{"compound": "hydroxylated α-quartz SiO2(0001) surface with a geminal silanol density of 9.7 OH/nm²", "system": "etch step (*O)2Si(OH)2 + COF2(g) → (*O)2SiF(OH) + COF(OH)(g) (COF2 replacing OH), cell area 1.44 nm²", "method": "HSE06-D3(BJ)//r2SCAN+rVV10", "remark": "not checked against measurements", "E_ads of the reactant prior to reaction (more negative = stronger binding) [eV]": -0.25, "net reaction energy including product desorption, relative to the separated reactants [eV]": -0.47, "energy of reaction from the isolated reactants to the adsorbed products, without desorption [eV]": -1.24, "desorption energy (E_des) of the gas-phase product [eV]": 0.77}
{"compound": "non-crystalline HfO2 with 6.7 surface OH groups per square nanometer", "system": "inhibitor layer of trimethoxy(phenyl)silane (bound by SiPh(OMe)3 + H* → SiC8H11O2* + CH4O), supercell area of 1.19 nm²", "method": "ωB97M-V//r2SCAN+rVV10", "remark": "r2SCAN+rVV10 missed its lab check on layers' densities and losses; one patch of a glass that a learned potential made; sensitive to the site", "differential reaction energy per molecule between coverages of 0 and 0.8 nm⁻² [eV]": -1.36, "differential reaction energy per molecule between coverages of 0.8 and 1.7 nm⁻² [eV]": -1.13, "differential reaction energy per molecule between coverages of 1.7 and 2.5 nm⁻² [eV]": -0.71, "differential reaction energy per molecule between coverages of 2.5 and 3.3 nm⁻² [eV]": 0.45}
{"compound": "breakdown of CCO already adsorbed on molybdenum (110) into CO* and adsorbed C", "method": "r2SCAN+rVV10//rev-vdW-DF2", "remark": "the same calculation in rev-vdW-DF2 missed its lab check", "forward barrier Ea,fwd, referenced to the adsorbed reactant [eV]": 0.89}
{"compound": "dissociative ionization of gaseous NbO by electron impact to form Nb⁺ + O + 2 e⁻", "method": "CCSD(T)//ωB97X-D3(BJ)", "remark": "not checked against measurements; a large triples correction; an atom's spin-orbit lowering may be too small", "minimum energy thermochemically required for the reaction at 0 K [eV]": 14.51}
{"compound": "BCl on Ni(111)", "method": "rev-vdW-DF2", "remark": "this method missed its lab check", "E_f [BH3(g)/HCl(g)/H2(g) reference] [eV]": -2.45}
{"compound": "dissociative electron attachment to gas-phase HfHCl3 yielding Cl⁻ and HfHCl2", "method": "CCSD(T)//ωB97X-D3(BJ)", "remark": "not checked against measurements", "minimum energy thermochemically required for the reaction at 0 K [eV]": 1.86}
{"compound": "5-layer stack of WSe2 in AbA CaC AcA BaB AbA stacking", "system": "stacking written from the bottom layer up, anion sites capitalized", "method": "r2SCAN+rVV10", "lattice constant set equal to that of the freestanding monolayer [Å]": 3.303}
{"compound": "the gas-phase dissociation ZnCl → Zn + Cl", "method": "PBE0-D3(BJ)//ωB97X-D3(BJ)", "remark": "not checked against measurements", "dissociation energy at 0 K [eV]": 2.22}